Simulation summary

r2SCAN+rVV10 shifted to the HSE06 gap predicts that LiTl3U3S8 (No. 166) has a computed onset above band gap of 0.13 eV, an onset of direct absorption at 10 per μm of 2.35 eV, a direct absorption at 589 nm of 0.00 per μm and an efficiency of an ideal solar cell 0.5 μm thick by direct absorption of 15.4 %.
r2SCAN shifted to the HSE06 gap gives LiPbSbS3 (No. 11) a computed onset above band gap of 0.08 eV, an onset of direct absorption at 10 per μm of 2.05 eV, a direct absorption at 589 nm of 12 per μm and an efficiency of an ideal solar cell 0.5 μm thick by direct absorption of 29.9 %.